Calculated properties

Compound	Space group	System	Functional	Remark	Energy relative to the R3 order [meV/atom]
ScIn3S6	R32	R32 order with 50% unlike pairs	revTPSS	doubtful: it includes the strain energy of another functional's geometry	2.357
rhombohedral ZrTiSnS6	R-3, no. 148	R-3 site ordering, fraction of unlike pairs = 0%	PET-OMAD-S+D3(BJ) (machine-learned potential)	doubtful: it relaxed to a cell whose proportions differ from the given one's by over 8%	-18.80
rhombohedral Ca2NiPdO6	R-3, no. 148	R-3 site ordering, fraction of unlike pairs = 100%	CAM-B3LYP	doubtful: it includes the strain energy of another functional's geometry	1.545
Mo3IrPtAl3	P3	P3 order with 50% unlike pairs	HSE03	doubtful: it includes the strain energy of another functional's geometry	-4.431
Li2SiWO6	R-3	R-3 order with 100% unlike pairs	HSE	doubtful: it includes the strain energy of another functional's geometry	3.315
rhombohedral Ge2AlTaO6	R-3, no. 148	R-3 site ordering, fraction of unlike pairs = 100%	HSEsol	doubtful: it includes the strain energy of another functional's geometry	0.336
rhombohedral HfZrSnSe6	R-3, no. 148	R-3 site ordering, fraction of unlike pairs = 0%	r²SCAN+D3(BJ)	-	-18.66
Rh4BiP3S4	R3	P1 order with 50% unlike pairs	HSE	-	-0.174
SiGeSb2Se6	R-3	R-3 order with 100% unlike pairs	r²SCAN+rVV10	doubtful: it includes the strain energy of another functional's geometry	0.117
rhombohedral FeSnPb2O6	R-3, no. 148	R-3 site ordering, fraction of unlike pairs = 100%	PET-OMat-S (machine-learned potential)	doubtful: it includes the strain energy of another functional's geometry	-0.278
rhombohedral PtNi3S6	R-3, no. 148	R-3 site ordering, fraction of unlike pairs = 50%	HSE	doubtful: it includes the strain energy of another functional's geometry	-4.072